DFT results

* polar orthorhombic hafnium oxide (space group Pca2$_{1}$, no. 29), nearest-neighbor O$_{\mathrm{i}}$–Si$_{\mathrm{Hf}}$ pair, charge +1, spin 1/2, about C1 symmetry, nucleus: Hf with 7 O at 2.02 to 2.26 Å, 3.11 Å from the atom with the most spin: PBEsol on HSE06 geometries (remark: the electron may be partly the host's own) Voronoi spin population of the atom 0.010 electrons